Simulation summary

- Ta<sub>2</sub>Pt<sub>2</sub>GaAl [#115]: r²SCAN V/N 18.2 Å3/atom
- CdSnSiO<sub>5</sub> [#15]: r²SCAN high-frequency dielectric constant ε<sub>∞</sub> (r2SCAN) 3.44
- Sc7IrCl12 [#148]: r2SCAN+rVV10 magnetic moment 0.00 μB/atom
- pre-perovskite lead(II) titanate [#87]: HSE06 theoretical direct gap E<sub>g</sub>^dir 3.61 eV, ρ 6.80 g/cm³, signed distance to the hull of all other phases (positive above) -18 meV per atom; vs experiment: PbTiO3 (perovskite, P4mm): density = 8.014 g/cm³ (from unit-cell volume)
- KAu(IO3)4 [C2]: r²SCAN static relative permittivity 8.9
- TlCuSe [#129]: r²SCAN ρ 8.27 g/cm³, signed distance to the hull of all other phases (positive above) 28 meV per atom, cohesive energy E<sub>c</sub> 3.13 eV/atom
- c-boron monoarsenide: DD-r2SCANH with spin-orbit coupling theoretical band-gap energy 1.81 eV; vs experiment: band gap = 1.82 eV (zincblende)
- Hf<sub>3</sub>Zr<sub>3</sub>TcSb<sub>2</sub> [#189]: r²SCAN magnetic moment 0.00 μB/atom
- Nb2O3BrCl3 [Pna21]: r²SCAN V/N 24.9 Å3/atom
- Lu2HgO2Br4 [C2/m]: r²SCAN ρ 6.89 g/cm³, signed distance to the hull of all other phases (positive above) 32 meV per atom, cohesive energy E<sub>c</sub> 4.50 eV/atom
- K<sub>3</sub>NaCuO<sub>2</sub>Br [#40]: a learned potential, harmonic, on a structure that the potential relaxed and DFT didn't lowest Γ-point optical phonon frequency from a machine-learned potential (negative if imaginary) 43 1/cm, ω<sub>max</sub>(Γ) (MLIP, no LO-TO splitting) 622 1/cm, lowest phonon frequency at cell-doubling wavevectors from a machine-learning potential (negative if imaginary) -46 1/cm, wavenumber of the largest imaginary mode from a machine-learned force field (written as negative, 0 if absent) -46 1/cm, maximum phonon frequency (machine-learning potential) 671 1/cm
- cadmium carbodiimide [#166]: DD-RSH-CAM with spin-orbit coupling theoretical difference between the lowest direct and fundamental band gaps (E<sub>dir</sub> − E<sub>g</sub>) in DD-RSH-CAM 0.00 eV
- Ti<sub>2</sub>O<sub>3</sub>S [#8]: r²SCAN magnetic moment 0.00 μB/atom
- rubidium silicofluoride [#225]: r2SCAN, of the electrons alone, at long wavelengths birefringence magnitude 0.000, n 1.385; vs experiment: refractive index = 1.3534 (at 589 nm)
- Heusler Pd<sub>2</sub>ZrIn: GGA-PBE formation enthalpy -0.70 eV/atom
- vacancy-ordered double perovskite K2PdCl6 [Fm-3m], temperature: 600, doping: 21: a constant relaxation time in r2SCAN with spin-orbit coupling thermoelectric power for 10²¹ electrons/cm³ at 600 K assuming a constant relaxation time -76 uV/K, thermoelectric power for 10²¹ holes/cm³ at 600 K assuming a constant relaxation time 188 uV/K
- chalcopyrite CaGeN<sub>2</sub>: r²SCAN mean longitudinal optical phonon energy ħω_LO 64 meV
- SrRhSi3 [I4mm]: r²SCAN magnetic moment 0.00 μB/atom
- rubidium hexachloroplumbate(IV) [#225]: r2SCAN+rVV10 magnetic moment 0.00 μB/atom
- K2UTiO6 [Fm-3m], temperature: 300: self-consistent phonons (a learned potential corrected by r2SCAN, on DFT's structure as the potential relaxed it when warm) minimum static SCPH frequency in the supercell at room temperature with a machine-learned potential corrected to r2SCAN -80 1/cm, static-limit frequency of the lowest-lying mode that doubles the unit cell, from SCPH at room temperature with a machine-learned potential corrected to the r2SCAN level -80 1/cm, static frequency of the lowest Γ-point optical phonon at room temperature from SCPH with an r2SCAN-corrected potential 134 1/cm, σ^A (300 K, SCPH, r²SCAN-corrected MLIP, incl. zero-point motion) 0.45, equilibrium volume at room temperature (SCPH, r2SCAN-corrected MLIP) 13.64 Å3/atom, anharmonicity measure σ^A at room temperature without zero-point motion (SCPH, r2SCAN-corrected potential) 0.46
- PbThI<sub>6</sub> [#149]: HSE06 with spin-orbit coupling α<sub>R</sub> (VBM, HSE06) 0.64 eV Å, overall weight of one spin axis in the CB-edge spin texture with the HSE06 hybrid functional 69 %, difference between the minimum direct gap and the fundamental gap (HSE06+SOC) 0.03 eV, overall uniaxial spin fraction at the valence band maximum in HSE06 50 %, valley splitting at the valence band maximum (HSE06) 0.000 meV
- Ti<sub>2</sub>CN [#141]: GGA-PBEsol ξ<sub>clean</sub> 854 nm, λ⟨ω²⟩ 1135 meV², London penetration depth λ<sub>L</sub> in the clean limit 42 nm, logarithmic average phonon frequency ω<sub>log</sub> 45.1 meV
- zinc-blende BP [F-43m], carriers: holes, per-atom: 0.1: r²SCAN r2SCAN T<sub>c</sub> for p-type doping of 0.1 holes per atom 2.9 K, r2SCAN-based critical temperature for superconductivity in anisotropic theory under p-type doping of 0.1 holes per atom 3.0 K, EPC constant λ at a p-type doping level of 0.1 holes/atom (r2SCAN) 0.41, logarithmic average frequency of the Eliashberg function α²F(ω) from r2SCAN with 0.1 doped holes per atom 60.9 meV
- ZnGa<sub>6</sub>Al [#6]: r2SCAN+rVV10 charge-current spin polarization P<sub>j</sub> (majority spin positive) 0.0 %, r.m.s. velocity on the Fermi surface 9.28 10⁵ m/s, minimum plasma frequency over all directions 3.02 eV, resistivity–MFP product 19.3 10⁻¹⁶ Ω m², ρλ figure of merit along the optimum axis 10.5 10⁻¹⁶ Ω m², highest ρλ among the transport axes 43.3 10⁻¹⁶ Ω m²